| Compound | Case | Method | Remark | Result |
|---|---|---|---|---|
| GaN | complex of a beryllium-for-gallium substitution and fluorine at an interstitial site (Be_Ga–F_i), charge -1, spin 1/2, about Cs symmetry, nucleus: N with 4 Ga at 1.92 to 1.97 Å, 2.75 Å from the atom with the most spin, mean of 2 alike | r2SCAN on HSE06 geometries | in a test radical the isotropic part was over 25% off the all-electron value | isotropic hyperfine parameter A_iso of ¹⁴N 2.96 MHz; dipolar hyperfine coupling T of ¹⁴N (A∥ = A_iso + 2T) 1.25 MHz |
| excess carbon atom in a-Ti42C17N41 | mean over cells, without zero-point energy | PBEsol on rescaled r2SCAN geometries | not checked against measurements; the glass itself settled at a site, which makes this unsure; a most stable site has a host atom moved to another place, and a lower one may have been missed; a learned potential made the glass | lowest-energy-site solution energy per atom vs. diamond 0.28 eV |